Calculated properties

1. monoclinic zirconium(IV) oxide [P21/c], zirconium-site copper (CuZr), charge 0, spin 1/2, about C1 symmetry, nucleus: Zr with 7 O at 2.04 to 2.27 Å, 4.74 Å from the atom with the most spin: r2SCAN on HSE06 geometries (remark: not checked against measurements) C_Q(⁹¹Zr) -38.5 MHz